| formula | space group | theory | CIELAB lightness | CIE a* | CIE b* | chroma (C*_ab) |
|---|---|---|---|---|---|---|
| Cu8GaAl2 | C2/m | r²SCAN | 81 | 7 | 2 | 7 |